DFT results

D03 trimanganese silicide(110) surface; r2SCAN; workfunction: 4.74 eV
K4ZnP2(10-17) surface (R-3m); r2SCAN; surface energy γ: 0.29 J/m2